First-principles data

When BaSrTiVO6 (Pmmm) is calculated with PBE, the average nearest-neighbor distance around Ba (CN = 12) is 2.806 Å.